DFT results

Crystal & System & Method & Remark & Result \\
\hline
interstitial H in amorphous In-Hf oxide (In:Hf = 5:1) & 155-atom sample no. 1 & DD-PBE0 & a learned potential made the glass; not checked against measurements & transition level below conduction band (+1/-1, between each charge's most stable site, counting only the hydride at -1) -0.78 eV; transition level below conduction band (+1/-1, between each charge's most stable site) -0.38 eV \\
a-In-Zn-O (In:Zn = 1:3) containing an O_i defect & at the position where it settles into a peroxide moiety at charge 0, one O threefold coordinated by Zn at 1.98, 2.04 and 2.42 Å, the other twofold at 1.98 and 2.04 Å & HSE06 (relaxed in HSE06) & a learned potential made the glass; not checked against measurements, and a related check on crystals missed; one site in one model; includes a lasting rearrangement of the glass & transition level below conduction band (0/-1) 0.06 eV; transition level below conduction band (-1/-2) 1.05 eV; transition level above valence band (0/-2) 1.58 eV; transition level above valence band (0/-1) 2.07 eV \\
a-In-Ga-O (In:Ga = 1:1) containing an O_i defect & site whose relaxed q = 0 state is a peroxy group, bonds in Å: first O to Ga 1.90, In 2.18 and In 2.53, second O to In 2.13 and 2.43 & DD-PBE0 & a learned potential made the glass; not checked against measurements, and a related check on crystals missed; one site in one model & transition level below conduction band (0/-2) 1.52 eV \\
substitutional F on the O site in amorphous In-Zn-O (In:Zn = 1:1) & O site, d(Zn–O) = 1.87, 1.95 Å and d(In–O) = 2.03 Å in the defect-free cell & DD-PBE0 & a learned potential made the glass; not checked against measurements; one site in one model; one of its charges may have a lower form & transition level below conduction band (+1/-1) -0.19 eV \\
H_O (one H on an O site) in amorphous In-Si-Zn oxide with In:Si:Zn = 3:1:2 & average over sites & HSE06 (relaxed in HSE06) & a learned potential made the glass; not checked against measurements; the RPA puts such levels lower in energy; some of its traps are shallow in r2SCAN, and may ionise in a larger cell; at some sites another trap is over 1 eV lower & transition level below conduction band (+1/-1) -0.56 eV; transition level below conduction band (+1/-1, after any downhill hop at each charge) -0.74 eV \\